Crystal & System & Method & Remark & BE(Cu 2p3/2) relative to the Fermi edge with single-line experimental calibration [eV] & Cu 2p3/2 binding energy shift relative to the substrate peak [eV] & Cu 2p3/2 initial-state shift vs. the substrate line [eV] & Final-state contribution to the Cu 2p3/2 core-level shift relative to the substrate peak [eV] \\
\hline
bare Cu(100) & surface Cu atom (bonded to 8 Cu, and to Cl and W of the adsorbate; 0.1 Å above the adsorbate-free surface's top heavy atom; one of 2 alike) beside the adsorbed product of the step WCl5 → WCl4* + Cl*, coverage 0.99 per nm² & r²SCAN ΔSCF on r²SCAN+rVV10 geometries & its lab check passed, but had no case like this; may be in another magnetic state; the product may have lower forms & 932.13 & -0.68 & -0.39 & -0.29 \\